Computed values

[r²SCAN+rVV10] TbKCl4 [No. 125] (remark: or more): hole mass in the heaviest direction = 50 mₑ
[r²SCAN] ZnSrO2 [No. 62]: hole mass in the heaviest direction = 44.61 mₑ, holes' distance to the next band at their edge = 0.01 eV, holes' least distance to the next band, among the states near their edge = 0.00 eV, distance from the holes' edge to the other spin's = 0.00 eV
[r²SCAN+rVV10] TlGa2B3O9 [No. 190] (remark: or more): hole mass in the heaviest direction = 50 mₑ
[r²SCAN] Zn11Cs8GeS16 [No. 1] (remark: or more): hole mass in the heaviest direction = 50 mₑ
[r²SCAN] CdZnSeS [P222]: hole mass in the heaviest direction = 0.92 mₑ, holes' distance to the next band at their edge = 0.08 eV, holes' least distance to the next band, among the states near their edge = 0.01 eV, distance from the holes' edge to the other spin's = 0.00 eV